First-principles data

At the DFT-r2SCAN level, the H-N pair (interstitial H and interstitial N) in Ta (Im-3m) (108-site supercell) (remark: not checked against measurements; only an order of magnitude, with no vibrational entropy) shows a log₁₀ K_pair at 100 °C (dilute-limit equilibrium ratio of pair concentration to the product of isolated-solute concentrations, all per host atom) of 1.1 and a log₁₀ K_pair at 400 °C (dilute-limit equilibrium ratio of pair concentration to the product of isolated-solute concentrations, all per host atom) of 0.9. At the PBEsol on rescaled r²SCAN geometries level, the substitutional-interstitial Ti-C pair (Ti on the Al site) in CuAl2 (I4/mcm) (θ-phase supercell with 96 lattice sites) (remark: not checked against measurements; the interaction reaches far, so further shells and periodic images may matter; may not be converged with the k-mesh; only an order of magnitude, with no vibrational entropy) shows a log₁₀ K_pair at 100 °C (dilute-limit equilibrium ratio of pair concentration to the product of isolated-solute concentrations, all per host atom) of 4.3 and a log₁₀ K_pair at 400 °C (dilute-limit equilibrium ratio of pair concentration to the product of isolated-solute concentrations, all per host atom) of 2.9. According to DFT-r2SCAN, the substitutional-interstitial Ru-H pair (Ru on the Al site) in Al (Fm-3m) (supercell size: 108 sites) (remark: not checked against measurements; only an order of magnitude, with no vibrational entropy) has a log₁₀ K_pair at 100 °C (dilute-limit equilibrium ratio of pair concentration to the product of isolated-solute concentrations, all per host atom) of 2.2 and a log₁₀ K_pair at 400 °C (dilute-limit equilibrium ratio of pair concentration to the product of isolated-solute concentrations, all per host atom) of 1.7. According to DFT-r2SCAN, the N-O pair (interstitial N and interstitial O) in Rh (Fm-3m) (108-site supercell) (remark: not checked against measurements; only an order of magnitude, with no vibrational entropy) has a log₁₀ K_pair at 100 °C (dilute-limit equilibrium ratio of pair concentration to the product of isolated-solute concentrations, all per host atom) of 3.5 and a log₁₀ K_pair at 400 °C (dilute-limit equilibrium ratio of pair concentration to the product of isolated-solute concentrations, all per host atom) of 2.3. According to DFT-r2SCAN, the Ru-O pair (Ru on Cu's site and interstitial O) in Cu (Fm-3m) (108-site supercell) (remark: not checked against measurements; only an order of magnitude, with no vibrational entropy) has a log₁₀ K_pair at 100 °C (dilute-limit equilibrium ratio of pair concentration to the product of isolated-solute concentrations, all per host atom) of 1.6 and a log₁₀ K_pair at 400 °C (dilute-limit equilibrium ratio of pair concentration to the product of isolated-solute concentrations, all per host atom) of 1.6. At the PBEsol on rescaled r²SCAN geometries level, the C-O pair, with C interstitial and O substituting off-center for Ir, in Ir (Fm-3m) (supercell size: 108 sites) (remark: not checked against measurements; may include binding to the vacancy beside O; the interaction reaches far, so further shells and periodic images may matter; only an order of magnitude, with no vibrational entropy) shows a log₁₀ K_pair at 100 °C (dilute-limit equilibrium ratio of pair concentration to the product of isolated-solute concentrations, all per host atom) of 18.6 and a log₁₀ K_pair at 400 °C (dilute-limit equilibrium ratio of pair concentration to the product of isolated-solute concentrations, all per host atom) of 10.3. According to RPBE on rescaled r²SCAN geometries, a pair of oxygen interstitials in Ru (P63/mmc) (supercell size: 96 sites) (remark: not checked against measurements; the interaction reaches far, so further shells and periodic images may matter; only an order of magnitude, with no vibrational entropy) has a log₁₀ K_pair at 100 °C (dilute-limit equilibrium ratio of pair concentration to the product of isolated-solute concentrations, all per host atom) of 5.6 and a log₁₀ K_pair at 400 °C (dilute-limit equilibrium ratio of pair concentration to the product of isolated-solute concentrations, all per host atom) of 3.1. At the RPBE on rescaled r²SCAN geometries level, the substitutional-interstitial Ti-C pair (Ti on the Mo site) in Mo (Im-3m) (supercell size: 108 sites) (remark: not checked against measurements; the interaction reaches far, so further shells and periodic images may matter; only an order of magnitude, with no vibrational entropy) shows a log₁₀ K_pair at 100 °C (dilute-limit equilibrium ratio of pair concentration to the product of isolated-solute concentrations, all per host atom) of 3.6 and a log₁₀ K_pair at 400 °C (dilute-limit equilibrium ratio of pair concentration to the product of isolated-solute concentrations, all per host atom) of 2.4.